Formula	Space group	System	Functional	Magnetization M [μB per atom]
Hf2Mn3Ir	R-3m, rhombohedral	parallel magnetic moments	MS-B86bl	0.81